Within r2SCAN+rVV10, alpha-KYbW₂O₈ is found to have an E_coh of 6.28 eV atom⁻¹.
Within diffusion Monte Carlo, rhombohedral Bi₂Se₃ (space group R-3m) (using the r2SCAN-rVV10 relaxed structure) is found to have an E_coh of 2.88 eV atom⁻¹. In the lab, it shows a cohesive energy of 2.62 eV per atom (heats of formation).
Within DFT (r2SCAN), MnSiO₃ clinopyroxene is found to have an E_coh of 5.88 eV atom⁻¹.
Au1 I1 Te1 (space group P2₁/c) was studied in r2SCAN+rVV10, where its E_coh equals 2.72 eV atom⁻¹.
cyanospinel K₂Zn(CN)₄ was studied in DFT (r2SCAN), where its E_coh equals 5.00 eV atom⁻¹.
Within DFT (r2SCAN), stannite Cu₂CoSnS₄ is found to have an E_coh of 3.90 eV atom⁻¹.
Within r2SCAN+rVV10, Ta5Ge3 (space group I4/mcm) is found to have an E_coh of 7.18 eV atom⁻¹.
FeGa3 (space group P42/mnm) (on the r2SCAN structure) was studied in diffusion Monte Carlo, where its E_coh equals 3.03 eV atom⁻¹.
Within DFT (r2SCAN), Cl7 Nb3 Se5 (space group P2₁/m) is found to have an E_coh of 3.93 eV atom⁻¹.
I6 Pb5 S2 (space group C2/m) was studied in DFT (r2SCAN), where its E_coh equals 2.85 eV atom⁻¹.
Within DFT (r2SCAN), spinel CuRh₂S₄ is found to have an E_coh of 4.38 eV atom⁻¹.
Within DFT (r2SCAN), Cl1 O8 Pb2 Se2 V1 (space group P2₁) is found to have an E_coh of 4.26 eV atom⁻¹.
Within DFT (r2SCAN), Tl3PS4 (space group Pnma) is found to have an E_coh of 3.21 eV atom⁻¹.
SiS2-type BeBr₂ (using the r2SCAN-rVV10 relaxed structure) was studied in RPA, where its E_coh equals 3.07 eV atom⁻¹. In experiments on BeBr2 (Ibam), the cohesive energy is 3.13 eV per atom (heats of formation).
Within r2SCAN+rVV10, phenakite-type Li₂MoO₄ is found to have an E_coh of 5.28 eV atom⁻¹.
Within r2SCAN+rVV10, RbCuZrSe3 (space group Cmcm) is found to have an E_coh of 4.50 eV atom⁻¹.
Eu1 Ge3 Ir1 (space group I4mm) was studied in r2SCAN+rVV10, where its E_coh equals 5.09 eV atom⁻¹.
Within DFT (r2SCAN), tetragonal BaO₂ is found to have an E_coh of 4.66 eV atom⁻¹.
Cr1 P4 (space group C2/c) was studied in DFT (r2SCAN), where its E_coh equals 3.72 eV atom⁻¹.
Within DFT (r2SCAN), In2 Te3 (space group Imm2) is found to have an E_coh of 2.76 eV atom⁻¹. In the lab, In2 Te3 (F-43m) shows a cohesive energy of 2.72 eV per atom (heats of formation).
Within r2SCAN+rVV10, RbAg2SbS4 (space group P3221) is found to have an E_coh of 3.27 eV atom⁻¹.
alpha-WCl₆ (using the r2SCAN-rVV10 relaxed structure) was studied in diffusion Monte Carlo, where its E_coh equals 3.13 eV atom⁻¹.
D019 YAl3 (space group P63/mmc) was studied in DFT (r2SCAN), where its E_coh equals 4.19 eV atom⁻¹.
Within r2SCAN+rVV10, pyrite-type MnSe₂ is found to have an E_coh of 3.59 eV atom⁻¹.
Within DFT (r2SCAN), orthorhombic Ag₈SiS₆ (remark: it relaxed far from the starting structure) is found to have an E_coh of 3.32 eV atom⁻¹.
Within DFT (r2SCAN), Co1 Ge3 La1 (space group I4mm) is found to have an E_coh of 4.62 eV atom⁻¹.
Within DFT (r2SCAN), LiGaSe2 (space group Pna21) is found to have an E_coh of 3.42 eV atom⁻¹.
Within r2SCAN+rVV10, Al (space group Fm-3m) is found to have an E_coh of 3.74 eV atom⁻¹. Measurements on it find a cohesive energy of 324 kJ/mol, or 3.36 eV per atom (fcc, 0 K).
Within DFT (r2SCAN), Ag7 P3 Pb1 S12 (space group P2₁/c) is found to have an E_coh of 3.28 eV atom⁻¹.
Li(H2SeO3)(HSeO3) (space group Pc) was studied in DFT (r2SCAN), where its E_coh equals 3.64 eV atom⁻¹.
Heusler Ru₂TiSn was studied in DFT (r2SCAN), where its E_coh equals 5.78 eV atom⁻¹.
Al2 Li3 (space group R-3m) was studied in r2SCAN+rVV10, where its E_coh equals 2.66 eV atom⁻¹.